Simulation summary

At the r2SCAN molecular dynamics level, one impact of a neutral 15 eV Ar atom on single-layer WS$_{2}$ nanosheet (normal incidence, aimed 0.1 Å from the highest W atom, path passing 1.77 Å from one top S and 1.80 Å from another, slab at 0 K, depth below the host's highest atom (negative above)) (remark: one trajectory, not a mean) shows a distance from the projectile to its nearest atom (at 74.4 fs) of 2.75 Å, a distance from the projectile to its nearest atom (at 90.5 fs) of 2.87 Å, a distance from the projectile to its nearest atom (at 103.9 fs) of 3.22 Å and a distance from the projectile to its nearest atom (at 116.7 fs) of 3.86 Å.
At the r2SCAN molecular dynamics level, one impact of a neutral 25 eV Cl atom on amorphous InGaZnO$_{4}$ with no surface termination (normal incidence, impact parameters 0.86 Å to O (2.0 Å deep) and 1.02 Å to Zn (2.0 Å deep), slab at 0 K, depth measured from the topmost host atom, positive inward) (remark: one trajectory, not a mean; a learned potential made the glass) shows a distance from the projectile to its nearest atom (at 0.8 fs) of 3.84 Å, a distance from the projectile to its nearest atom (at 6.1 fs) of 3.23 Å, a distance from the projectile to its nearest atom (at 11.5 fs) of 2.63 Å, a distance from the projectile to its nearest atom (at 16.8 fs) of 2.06 Å, a distance from the projectile to its nearest atom (at 22.5 fs) of 1.59 Å and a distance from the projectile to its nearest atom (at 25.6 fs) of 1.45 Å.
At the r2SCAN molecular dynamics level, one impact of a neutral 50 eV Ar atom on Mo(110), with half a layer of O in threefold hollows (2×1) (incident at 75° from the normal, on a line that passes 1.74 Å from O 1.1 Å above the top and 1.92 Å from O 1.1 Å above the top, slab at 0 K, depths below the host's highest atom, negative above it) (remark: one trajectory, not a mean) shows a distance from the projectile to its nearest atom (at 0.8 fs) of 3.36 Å, a distance from the projectile to its nearest atom (at 5 fs) of 2.98 Å, a distance from the projectile to its nearest atom (at 9.2 fs) of 2.71 Å, a distance from the projectile to its nearest atom (at 13.4 fs) of 2.58 Å, a distance from the projectile to its nearest atom (at 17.6 fs) of 2.62 Å and a distance from the projectile to its nearest atom (at 21.8 fs) of 2.82 Å.
At the r2SCAN molecular dynamics level, one impact of a neutral 5 eV Cl atom on F-passivated 2×1 Si(100) surface with each dimer atom capped by a single F (normal incidence, aim point 0.1 Å from the highest-lying Si, line–atom distances 0.59 Å (F, 1.5 Å above top) and 0.10 Å (Si, at top), 0 K slab, depth = distance below the highest host atom, negative when above) (remark: one trajectory, not a mean) shows a distance from the projectile to its nearest atom (at 90.1 fs) of 2.11 Å, a distance from the projectile to its nearest atom (at 118 fs) of 2.09 Å, a distance from the projectile to its nearest atom (at 197.8 fs) of 2.07 Å, a distance from the projectile to its nearest atom (at 239.4 fs) of 2.14 Å, a distance from the projectile to its nearest atom (at 279.4 fs) of 2.04 Å and a distance from the projectile to its nearest atom (at 360.5 fs) of 2.09 Å.
According to r2SCAN molecular dynamics, one impact of a neutral 25 eV He atom on restructured a-Si$_{3}$N$_{4}$ with NH$_{2}$ and NH (normally incident, aim offset 0.1 Å from the highest Si atom, line passing H (0.7 Å above the top) at 0.60 Å and N (at the top) at 0.66 Å, slab 0 K, depth origin at the host's highest atom, increasing downward, negative above) (remark: one trajectory, not a mean; a learned potential made the glass) has a distance from the projectile to its nearest atom (at 10.8 fs) of 1.30 Å, a distance from the projectile to its nearest atom (at 13.3 fs) of 1.81 Å, a distance from the projectile to its nearest atom (at 23.3 fs) of 1.94 Å, a distance from the projectile to its nearest atom (at 32.9 fs) of 1.94 Å, a distance from the projectile to its nearest atom (at 44.9 fs) of 2.39 Å and a distance from the projectile to its nearest atom (at 54.5 fs) of 3.23 Å.
According to r2SCAN molecular dynamics, one impact of a neutral 25 eV Ar atom on bare Ge(100), with buckled dimers (p(2×2)) (incident along the normal, on a line that passes 1.00 Å from Ge 1.6 Å below the top and 1.57 Å from Ge 3.0 Å below the top, slab at 0 K, depths below the host's highest atom, negative above it) (remark: one trajectory, not a mean) has a distance from the projectile to its nearest atom (at 1.2 fs) of 3.90 Å, a distance from the projectile to its nearest atom (at 7.1 fs) of 3.48 Å, a distance from the projectile to its nearest atom (at 13 fs) of 2.98 Å, a distance from the projectile to its nearest atom (at 19 fs) of 2.50 Å, a distance from the projectile to its nearest atom (at 25.4 fs) of 1.97 Å and a distance from the projectile to its nearest atom (at 32.9 fs) of 1.69 Å.
At the r2SCAN molecular dynamics level, one impact of a neutral 15 eV Ar atom on initially bare W(110), after adding 14.2 O per nm² (incident along the normal, aimed at a point 0.1 Å from the middle of the widest gap between the top atoms, on a line that passes 1.47 Å from O 1.2 Å above the top and 1.59 Å from O 1.2 Å above the top, slab at 0 K, depths below the host's highest atom, negative above it) (remark: one trajectory, not a mean) shows a distance from the projectile to its nearest atom (at 64.3 fs) of 2.21 Å, a distance from the projectile to its nearest atom (at 77 fs) of 2.64 Å, a distance from the projectile to its nearest atom (at 88.8 fs) of 3.12 Å, a distance from the projectile to its nearest atom (at 100.6 fs) of 3.43 Å and a distance from the projectile to its nearest atom (at 112.3 fs) of 3.76 Å.
According to r2SCAN molecular dynamics, one impact of a neutral 15 eV Ar atom on freestanding graphene (impact along the surface normal, target point offset 0.1 Å from the center of the largest top-layer opening, initial lateral distances 1.32 and 1.36 Å to top C atoms, substrate temperature 0 K, depths referenced to the highest host atom, positive inward) (remark: one trajectory, not a mean) has a distance from the projectile to its nearest atom (at 1.3 fs) of 3.45 Å, a distance from the projectile to its nearest atom (at 9 fs) of 2.86 Å, a distance from the projectile to its nearest atom (at 16.9 fs) of 2.34 Å, a distance from the projectile to its nearest atom (at 27.4 fs) of 2.07 Å, a distance from the projectile to its nearest atom (at 32.5 fs) of 2.16 Å and a distance from the projectile to its nearest atom (at 63.7 fs) of 3.42 Å.
According to r2SCAN molecular dynamics, one impact of a neutral 50 eV Ar atom on fluorinated m-HfO$_{2}$($\bar{1}$11) (18.3 F/nm²) (75° off-normal incidence, trajectory 1.62 Å from F sitting 0.6 Å above the top and 1.93 Å from F sitting 1.8 Å above the top, 0 K substrate, depths referenced to the uppermost host atom, positive downward, negative above it) (remark: one trajectory, not a mean) has a distance from the projectile to its nearest atom (at 25.9 fs) of 2.39 Å, a distance from the projectile to its nearest atom (at 30.1 fs) of 2.31 Å, a distance from the projectile to its nearest atom (at 51.8 fs) of 2.34 Å, a distance from the projectile to its nearest atom (at 70.3 fs) of 1.64 Å, a distance from the projectile to its nearest atom (at 88.8 fs) of 2.40 Å and a distance from the projectile to its nearest atom (at 113 fs) of 3.59 Å.
According to r2SCAN molecular dynamics, one impact of a neutral 50 eV Ar atom on bare (100)-oriented TiN surface (incident at 30° from the normal, on a line that passes 0.06 Å from N at the top and 1.98 Å from Ti 0.2 Å below the top, slab at 0 K, depths below the host's highest atom, negative above it) (remark: one trajectory, not a mean) has a distance from the projectile to its nearest atom (at 26.3 fs) of 1.30 Å, a distance from the projectile to its nearest atom (at 27.5 fs) of 1.31 Å, a distance from the projectile to its nearest atom (at 62.8 fs) of 2.37 Å, a distance from the projectile to its nearest atom (at 150.7 fs) of 2.53 Å, a distance from the projectile to its nearest atom (at 193.5 fs) of 3.35 Å and a distance from the projectile to its nearest atom (at 219.7 fs) of 4.26 Å.
According to r2SCAN molecular dynamics, one impact of a neutral 25 eV Ar atom on α-cristobalite SiO2(101) with 4.9 Si-H per nm² (incident along the normal, on a line that passes 0.66 Å from H 0.8 Å above the top and 1.16 Å from Si 0.5 Å below the top, slab at 0 K, depths below the host's highest atom, negative above it) (remark: one trajectory, not a mean) has a distance from the projectile to its nearest atom (at 41.8 fs) of 1.86 Å, a distance from the projectile to its nearest atom (at 42.9 fs) of 1.87 Å, a distance from the projectile to its nearest atom (at 94.3 fs) of 2.38 Å, a distance from the projectile to its nearest atom (at 115.3 fs) of 2.48 Å, a distance from the projectile to its nearest atom (at 136.3 fs) of 3.00 Å and a distance from the projectile to its nearest atom (at 178.3 fs) of 3.30 Å.